Ag$_2$GeSTe$_2$ [Cmc2$_1$, no. 36], +1.6% uniaxial strain along [100] / TASK / median optical excitation energy 3.874 eV
GaVZn [P6$_3$/mmc, no. 194] / HSE06 / net spin moment 0.80 μB/atom
ZnInBiTe [R3m] / PET-OMAD-S (machine-learned potential) / formation energy per atom -0.11 eV atom⁻¹
C$_{12}$H$_{10}$Cl$_2$HgN$_2$O$_4$ [P$\bar{1}$, no. 2] / r²SCAN+D3(BJ) (remark: doubtful) / hole effective mass (harmonic mean over directions) 2.049 mₑ